Calculated properties

Within Boltzmann equation in r2SCAN, ScAl3(BO3)4 in R32, No. 155 (temperature: 300) is found to have a directionally averaged lattice contribution to the thermal conductivity at 300 K (DFT, r2SCAN) of 9.6 W m-1 K-1, a smallest principal value of the lattice thermal conductivity tensor at 300 K from the Boltzmann transport equation with r²SCAN of 8.62 W m-1 K-1, a lattice thermal conductivity anisotropy ratio κ_max/κ_min at 300 K (BTE, r2SCAN) of 1.34, a mean relative phonon linewidth at 300 K (BTE, r2SCAN) of 1.2 % and a fractional contribution of intermode tunnelling to κph at T = 300 K from the phonon Boltzmann equation in r2SCAN of 8 %.
Within r²SCAN, ScCuGe in P-62m, No. 189 is found to have a ρ_calc of 6.23 g/cm3, a decomposition energy (negative if stable) of -72 meV/atom, a cohesive energy (E_coh) of 4.64 eV/atom and a DOS at the Fermi level of 0.15 per eV per atom.